First-principles data

Compound, Case, Functional, Remark, Result
N vacancy close to the Si(001)/Si₂N₂O interface, "0.4 Å into the Si from interface 2, at a site bonded to 3 Si, Fermi level at the VBM of Si, against N2 molecules", HISS, one site in one model; the carrier is trapped on other atoms nearby; not checked against measurements, formation energy (charge +2) 1.48 eV
surface formed by adsorbing HF on bare GaN(10-10) at an areal density of 9.1 nm⁻², "reaction HF(g) → HF(surface, split or whole), 0.99 nm² supercell", r2SCAN+rVV10, "not checked against measurements; a rebuilt layer, which a real surface needn't reach", mean reaction energy (from zero up to this coverage) -2.18 eV; mean reaction energy (from 6.1 per nm² up to this coverage) -0.85 eV